Calculated properties

| crystal | space group | functional | result |
|---|---|---|---|
| AlGaNP | R3m, No. 160 | GGA-PBEsol | density of states within about 0.2 eV of the Fermi level 0.164 states/eV per atom; mean Fermi velocity 4.888 10⁵ m/s |
| HfN₅Nb₂Ti₂ | R3m, No. 160 | LAK | density of states within about 0.2 eV of the Fermi level 0.367 states/eV per atom |
| CoGe₄Ni₂Ru | Pm, No. 6 | DFT-LDA | density of states within about 0.2 eV of the Fermi level 0.399 states/eV per atom |
| bcc tantalum | - | WC | density of states within about 0.2 eV of the Fermi level 1.363 states/eV per atom; mean Fermi velocity 5.866 10⁵ m/s |